Calculated properties

LAK on r2SCAN geometries run on amorphous InGaZnO4, In atom (neighbours O at 2.12, 2.13, 2.15, 2.19, 2.29 and 2.37 Å; nearest metal Ga at 3.08 Å; 3.29 Å from the defect) at interstitial H (charge 0; as H on metal; nearest metals Zn at 1.7 Å, Zn at 2.0 Å, Ga at 2.7 Å, Zn at 2.9 Å and In at 3.2 Å) (remark: a learned potential made the glass; the isotropic part lacks core polarization; this form is never the stable one in HSE06) finished: ¹¹⁵In hyperfine tensor average (Axx + Ayy + Azz)/3 = -31.2 MHz, principal ¹¹⁵In hyperfine coupling constant of least magnitude = -29.8 MHz, A_mid(¹¹⁵In) (hyperfine principal value of intermediate magnitude) = -31.2 MHz, ¹¹⁵In HFCC (largest-magnitude principal component) = -32.6 MHz